Calculated properties

DFT-PBEsol predicts that TiMnIrGe (F-43m) has a cell parameter a of 5.940 Å, a ρ of 11.65 g/cm^3, a mean nearest-neighbour (NN) spacing of 2.572 Å and a separation of the closest pair of atoms of 2.572 Å.

DFT (r2SCAN) gives V substituting for Si in Ta2Si (I4/mcm) (1 in 8) a cell parameter a of 6.194 Å, a c of 5.062 Å, an avg. dopant–NN distance (10 neighbors) of 2.609 Å and a ΔV_atom/V_atom of 1.078 %.

DFT (r2SCAN) gives a gallium substitutional on aluminum (site 1 of 3) in Y2IrPt3Al4 (P-4m2, No. 115) (on 1 of 16 sublattice sites) a cell parameter a of 4.184 Å, a c of 10.34 Å, an avg. dopant–NN distance (4 neighbors) of 2.535 Å and a ΔV_atom/V_atom of -0.002 %.

DFT (r2SCAN) gives S substituting for Se (site 1 of 2) in La6SnP2Se3 (P-1) (1 in 9) a cell parameter a of 4.363 Å, a b-axis length of 8.743 Å, a c of 9.767 Å, an avg. dopant–NN distance (6 neighbors) of 3.046 Å and a ΔV_atom/V_atom of -0.626 %.

DFT (r2SCAN) predicts that Sn substituting for Cu in Ir4Cu3O12 (Im-3) (1 in 6) has a cell parameter a of 7.414 Å, an avg. dopant–NN distance (4 neighbors) of 2.015 Å and a ΔV_atom/V_atom of 2.181 %.

DFT (r2SCAN) gives an iodine substitutional on selenium in a sheet of ordered SnS1.5Se0.5 (on 1 of 6 sublattice sites) a cell parameter a of 7.470 Å, a b-axis length of 12.89 Å, a thickness t measured between outermost atomic centres of 3.668 Å, an avg. dopant–NN distance (3 neighbors) of 3.085 Å and a change in the in-plane area per atom of 0.900 %.

DFT (r2SCAN) gives PdAu3Al (C2/m, No. 12) a cell parameter a of 12.04 Å, a b-axis length of 2.938 Å, a c of 9.367 Å, a ρ of 14.68 g/cm^3, a mean nearest-neighbour (NN) spacing of 2.629 Å and an angle between the a and c axes of the conventional cell of 98.49 °.

DFT (r2SCAN) predicts that a zinc substitutional on gallium in Co7Ga (Fm-3m, No. 225) (on 1 of 4 sublattice sites) has a cell parameter a of 7.098 Å, an avg. dopant–NN distance (12 neighbors) of 2.503 Å and a ΔV_atom/V_atom of -0.064 %.